First-principles data

Crystal, Space group, Theory, E_form [eV/atom]
Ag5BiSe5, C2/m, r²SCAN, -0.11